Simulation summary

When Zr2TiC2 [C2/m] is calculated with r²SCAN, the interband ε2 (3 eV) is 12 and the interband ε2 (5 eV) is 10.
When Ca2Rh3IrGe4 (calcium rhodium iridium germanide) [P-4m2] is calculated with r²SCAN, the interband ε2 (0.5 eV) is 19, the interband ε2 (0.75 eV) is 28, the interband ε2 (1 eV) is 20, the interband ε2 (1.25 eV) is 18, the interband ε2 (1.5 eV) is 17 and the interband ε2 (2 eV) is 16.
We ran r²SCAN on intermetallic Zr4Ga3Al [Pmm2] and found that its interband ε2 (0.5 eV) is 30, its interband ε2 (0.75 eV) is 29, its interband ε2 (1 eV) is 26, its interband ε2 (1.25 eV) is 20, its interband ε2 (1.5 eV) is 18 and its interband ε2 (2 eV) is 12.
We ran r²SCAN on intermetallic Th8In [I4/mmm] and found that its interband ε2 (0.5 eV) is 203, its interband ε2 (0.75 eV) is 122, its interband ε2 (1 eV) is 80, its interband ε2 (1.25 eV) is 57, its interband ε2 (1.5 eV) is 47 and its interband ε2 (2 eV) is 29.
When YbZr4S8 (ytterbium zirconium sulfide) [R-3m] is calculated with r²SCAN, the interband ε2 (0.5 eV) is 10, the interband ε2 (0.75 eV) is 11, the interband ε2 (1 eV) is 6.2, the interband ε2 (1.25 eV) is 2.5, the interband ε2 (1.5 eV) is 1.1 and the interband ε2 (2 eV) is 0.67.
When intermetallic Y4GaAl12 [Im-3m] is calculated with r²SCAN, the interband ε2 (0.5 eV) is 116, the interband ε2 (0.75 eV) is 57, the interband ε2 (1 eV) is 46, the interband ε2 (1.25 eV) is 45, the interband ε2 (1.5 eV) is 43 and the interband ε2 (2 eV) is 32.
When Ti2Nb2Ir [I4/mmm] is calculated with r²SCAN, the interband ε2 (0.5 eV) is 80, the interband ε2 (0.75 eV) is 67, the interband ε2 (1 eV) is 54, the interband ε2 (1.25 eV) is 55, the interband ε2 (1.5 eV) is 49 and the interband ε2 (2 eV) is 26.
When intermetallic MnNiIrGa [I-4m2] is calculated with r²SCAN, the interband ε2 (0.5 eV) is 14, the interband ε2 (0.75 eV) is 28, the interband ε2 (1 eV) is 45, the interband ε2 (1.25 eV) is 45, the interband ε2 (1.5 eV) is 35 and the interband ε2 (2 eV) is 36.
We ran r²SCAN on NiRuCuGe [F-43m] and found that its interband ε2 (3 eV) is 14 and its interband ε2 (5 eV) is 6.9.
We ran r²SCAN on intermetallic Pd6Cu5Sn [Cmmm] and found that its interband ε2 (0.5 eV) is 49, its interband ε2 (0.75 eV) is 41, its interband ε2 (1 eV) is 38, its interband ε2 (1.25 eV) is 33, its interband ε2 (1.5 eV) is 25 and its interband ε2 (2 eV) is 16.
We ran r²SCAN on intermetallic CaYAl [P63/mmc] and found that its interband ε2 (0.5 eV) is 25, its interband ε2 (0.75 eV) is 28, its interband ε2 (1 eV) is 34, its interband ε2 (1.25 eV) is 45, its interband ε2 (1.5 eV) is 26 and its interband ε2 (2 eV) is 16.
We ran r²SCAN+rVV10 on Cs2HgOH [P21/m] and found that its interband ε2 (3 eV) is 0.58 and its interband ε2 (5 eV) is 3.0.
We ran r²SCAN on intermetallic Sc3MoAl8 [R3m] and found that its interband ε2 (3 eV) is 18 and its interband ε2 (5 eV) is 11.
When Ta5Al3B (tantalum aluminum boride) [P63/mcm] is calculated with r²SCAN, the interband ε2 (0.5 eV) is 69, the interband ε2 (0.75 eV) is 41, the interband ε2 (1 eV) is 30, the interband ε2 (1.25 eV) is 27, the interband ε2 (1.5 eV) is 26 and the interband ε2 (2 eV) is 26.
When Cs4K3BaCl8 [R-3m] is calculated with r²SCAN+rVV10, the interband ε2 (3 eV) is 0.04 and the interband ε2 (5 eV) is 0.03.
When Ta3MoMn2 [P4/mmm] is calculated with r²SCAN, the interband ε2 (3 eV) is 24 and the interband ε2 (5 eV) is 17.
We ran r²SCAN on intermetallic TaPdAu4 [C2/m] and found that its interband ε2 (3 eV) is 17 and its interband ε2 (5 eV) is 11.
We ran r²SCAN on TmWC2 (thulium tungsten carbide) [Pnma] and found that its interband ε2 (0.5 eV) is 52, its interband ε2 (0.75 eV) is 37, its interband ε2 (1 eV) is 23, its interband ε2 (1.25 eV) is 14, its interband ε2 (1.5 eV) is 11 and its interband ε2 (2 eV) is 19.
When intermetallic RuAu2Zn5 [I4/mmm] is calculated with r²SCAN, the interband ε2 (0.5 eV) is 46, the interband ε2 (0.75 eV) is 15, the interband ε2 (1 eV) is 24, the interband ε2 (1.25 eV) is 23, the interband ε2 (1.5 eV) is 22 and the interband ε2 (2 eV) is 17.
We ran r²SCAN on Zr6PtC4 (zirconium platinum carbide) [Cmcm] and found that its interband ε2 (0.5 eV) is 51, its interband ε2 (0.75 eV) is 47, its interband ε2 (1 eV) is 39, its interband ε2 (1.25 eV) is 26, its interband ε2 (1.5 eV) is 21 and its interband ε2 (2 eV) is 12.
When La2Ru2I (lanthanum ruthenium iodide) [P63/mmc] is calculated with r²SCAN+rVV10, the interband ε2 (3 eV) is 18 and the interband ε2 (5 eV) is 7.0.
We ran r²SCAN on intermetallic Ca2AuSn [P4/mmm] and found that its interband ε2 (0.5 eV) is 14, its interband ε2 (0.75 eV) is 36, its interband ε2 (1 eV) is 55, its interband ε2 (1.25 eV) is 32, its interband ε2 (1.5 eV) is 19 and its interband ε2 (2 eV) is 8.9.
When intermetallic CaLaMg2Sn2 [P-3m1] is calculated with r²SCAN, the interband ε2 (3 eV) is 15 and the interband ε2 (5 eV) is 6.4.
When intermetallic Dy2Zn17 [R-3m] is calculated with r²SCAN, the interband ε2 (0.5 eV) is 90, the interband ε2 (0.75 eV) is 66, the interband ε2 (1 eV) is 43, the interband ε2 (1.25 eV) is 30, the interband ε2 (1.5 eV) is 28 and the interband ε2 (2 eV) is 28.